Computed values

a-InGaZnO4 at a low density of 5.53 g/cm³, In atom (bonded to 6 O; 3.54 Å from the defect) at an O vacancy holding two H (charge +2; as one H on metal and a hydroxyl; the missing O was bonded to 3 In and 1 Ga; nearest metals Ga at 1.9 Å, In at 2.3 Å, In at 2.4 Å, In at 2.6 Å and In at 3.5 Å) by DFT (r2SCAN) (remark: not checked against measurements; a learned potential made the glass; includes a lasting rearrangement of the glass; without the cell's charged background, about 0.2 eV higher per unit of positive charge; with the core hole its sign may differ) => ΔEB(In 1s, initial state) with respect to the pristine-film In average -0.03 eV, initial-state In 1s core-level shift (CLS) from the same atom's binding energy in the pristine structure 0.08 eV
amorphous In-Ga-Zn oxide (In:Ga:Zn = 10:1:1), In atom (bonded to 5 O and 1 H; to 5 O without the defect; 1.97 Å from the defect) at interstitial H (charge -1; as H on metal; nearest metals Zn at 1.8 Å, In at 2.0 Å, In at 2.1 Å, Zn at 3.2 Å and In at 3.3 Å) by DFT (r2SCAN) (remark: not checked against measurements; a learned potential made the glass; usually not the lowest form at this charge; without the cell's charged background, about 0.2 eV higher per unit of positive charge; with the core hole its sign may differ) => ΔEB(In 1s, initial state) with respect to the pristine-film In average -0.17 eV, initial-state In 1s core-level shift (CLS) from the same atom's binding energy in the pristine structure 0.01 eV